DFT results

[rev-vdW-DF2] elementary step Ta(CH₂)(CH₃)₂Cl₂* + * → Ta(CH₃)₂Cl₂* + CH₂* on Al-terminated Al₃Ta(110) (remark: this method missed its lab check): activation energy from the adsorbed reactant = 0.40 eV
[r²SCAN] a-GaZnO (Ga:Zn = 5:1), Ga atom (with a share of the trapped electrons; neighbours O at 1.85 and 1.92 Å; H at 1.63 Å; nearest metal Ga at 2.48 Å; 1.35 Å from the defect) at an O vacancy holding one H (charge -1; as H on metal; the missing O was bonded to 3 Ga; nearest metals Ga at 1.3 Å, Ga at 2.0 Å, Ga at 2.4 Å, Ga at 3.0 Å and Ga at 3.5 Å) (remark: not checked against measurements; a learned potential made the glass; metals trap two of the electrons, and in HSE06 such forms are almost never as stable as charge +1; without the cell's charged background, about 0.2 eV higher per unit of positive charge; with the core hole its sign may differ): Ga 1s binding energy shift in the initial-state approximation, relative to the Ga mean in the pristine film = -0.13 eV, Ga 1s BE shift (initial state only, same atom, defective minus pristine) = -0.11 eV
[r²SCAN+rVV10] half-monolayer (2×1) phase of O in triply coordinated sites on Mo(110), C atom (bonded to 2 O and C) of intact adsorbed EtCOOH, adsorption density 0.89 nm⁻²: minimum C–O bond length = 1.26 Å, largest bonded C–O distance = 1.29 Å, d_C-C = 1.48 Å, vertical distance above the highest heavy atom of the adsorbate-free surface = 1.9 Å
[r²SCAN on HSE06 geometries] elemental silicon (Si), substitutional gold, charge 0, spin 1/2, about C1 symmetry, nucleus: Au with 4 Si at 2.38 to 2.44 Å, part of the defect, 2.44 Å from the atom with the most spin (remark: not the lowest state that a search found; the ground state is unsure): ∫(ρ↑ − ρ↓) dV over the atom's Voronoi cell = 0.164 electrons